Simulation summary

Crystal	Space group	System	Method	Remark	Result
hcp Cu	-	-2.4% (112̄0) biaxial strain	GFN1-xTB (tight binding)	without LO-TO splitting	highest zone-center phonon frequency 167 cm⁻¹
RuRh3Co2	C2/m	-	GGA-PBE	-	theoretical band gap 0.00 eV